Co7 Fe5 Pt2 (space group No. 12), neutral Pt vacancy, simulation box of 28 atoms; DFT (r2SCAN); density of states within about 0.4 eV of the Fermi energy 0.571 states/eV per atom; spin polarization near the Fermi level -54.15 %; total spin moment ms of the cell 56.57 Bohr magnetons; maximum spin magnetic moment on a single atom 3.145 Bohr magnetons